Computed values

Compound  Symmetry  System  Method  Remark  Top optical phonon [cm⁻¹]  observed
ramsdellite TiO2  Pnma  at 10 GPa  PBEsol  without LO-TO splitting  902  TiO2 (rutile, P42/mnm) at ambient pressure: highest zone-centre phonon 826 cm⁻¹ (Raman-active B2g mode)
CaHg2Zn2S5  R3m  -  PET-MAD-S 1.6 (machine-learned potential)  without LO-TO splitting  357  -
MgCd3SeTe3  P3m1  +1.5% uniaxial strain along [11-20]  r²SCAN  without LO-TO splitting  262  -
BaPdO3  P6322  on the lattice of CaPdO3  r²SCAN+D3(BJ)  without LO-TO splitting  737  -
Li₃Ga  Fm3̄m  under an applied pressure of 3 GPa  PET-OMAD-S (machine-learned potential)  without LO-TO splitting  418  -
InAl₄P₄Sb  R3m  uniaxial strain ∥ [112̄0]: +3%  PET-OMat-S (machine-learned potential)  without LO-TO splitting  437  -
Li₂HfBr₆  P3̄1m  -  r²SCAN+D3(BJ)  without LO-TO splitting  277  -
La₃BiO₃  C2/m  -  r²SCAN  without LO-TO splitting  458  -